Computed values

CsZrSe2F (space group P21/m); r2SCAN+rVV10; average electron effective mass: 0.96 m_e
C₁₂H₁₄N₄O₄ (space group P1̄); r2SCAN+rVV10; average electron effective mass: 4.50 m_e
O₆Pb₂SbTm (space group R3̄); r2SCAN; average electron effective mass: 0.42 m_e
VI2Br (space group C2/m); r2SCAN+U+rVV10; average electron effective mass: 2.90 m_e
Bi₃ClO₄ (space group P4/mmm); r2SCAN; average electron effective mass: 0.32 m_e
CaSe₄SnSr₂ (space group P2/m); r2SCAN+rVV10; average electron effective mass: 0.42 m_e
As₃LaSr₃ (space group P2₁3); r2SCAN+rVV10; average electron effective mass: 1.20 m_e
gillespite-type CaCrO₁₀Si₄; r2SCAN+U; average electron effective mass: 0.68 m_e